Simulation summary

Crystal & Symmetry & Case & Method & Result \\
\hline
rhombohedral TlBa₂F₅ & R3m, No. 160 & - & r2SCAN+rVV10 & ΔEf -3.6 eV/atom \\
orthorhombic Ir₃CuSn₄ & Pmn2₁, No. 31 & - & r²SCAN & mean atomic volume 19 Å^3/atom \\
orthorhombic In₈AlAs₉ & Cmc2₁, No. 36 & - & r2SCAN+rVV10 & ΔEf -0.4 eV/atom \\
orthorhombic Hf₃Pt₂CuInSn₂ & Imm2, No. 44 & (130) surface & r²SCAN & surface energy per unit area 1.9 J m-2 \\
tetragonal ZnAl₂GeAs₄ & I-4, No. 82 & hydrogen at an interstitial site & r2SCAN+rVV10, against HSE06's band edges & EC − ED 0.49 eV; acceptor ionisation energy (EA − EV) 0.84 eV; depth of the defect's deepest level from the nearer band edge 0.49 eV; formation energy of interstitial H⁺ with the Fermi level at the valence band maximum 1.04 eV \\
hexagonal ZnTa₁₅Si₆N₂₄ & P-62m, No. 189 & - & r²SCAN & net spin moment 0.0 μB/atom \\
rhombohedral Os₃Ir₂ZnSi₄ & R-3m, No. 166 & compare: mixture & GGA-PBEsol & volume calculated with the PBEsol functional 12.80 Å^3/atom; formation energy calculated with the PBEsol functional -0.410 eV/atom \\
orthorhombic Sc₄GeS₂ & Cmcm, No. 63 & - & r²SCAN & surface energy of the most stable facet and termination 0.91 J m-2; electron work function for the energetically most favorable surface orientation and termination 3.46 eV \\